Simulation summary

Compound & Symmetry & System & Functional & Remark & Work function [eV] \\
\hline
V8Pt & - & (101) film, about 11 Å thick ({310} on the underlying cubic axes), with Cr for the outermost V & r²SCAN & doubtful & 3.73 \\
YAgCu & I4mm & (110) surface, slab thickness = 10.0 Å & PBEsol & - & 3.54 \\
PdFeOTe & P4/nmm & (101) surface, slab thickness = 3.5 Å & r²SCAN & doubtful: the cells may differ in a second way, such as a distortion that only some of them made, so their differences needn't come from the stated change & 5.06 \\
MgYNi2Si2 & P-3m1 & (10-10) surface, slab thickness = 10.5 Å & r²SCAN+rVV10 & - & 4.77 \\
LaCoPdSb2 & P4/nmm & (110) surface, slab thickness = 4.5 Å & HSE06 & - & 3.85 \\
CaAg3Ga3 & P21/m & (010) surface, slab thickness = 10.9 Å & r²SCAN & - & 3.89 \\
Y2Pt6Al & - & slab model of the (001) surface, approximately 12 Å thick, indexed in the ordered unit cell, with Au on the outermost Pt sites & MS1 & - & 4.62 \\
Nb5Cr & Cmmm & (010) surface, slab thickness = 6.7 Å & r²SCAN & - & 4.58 \\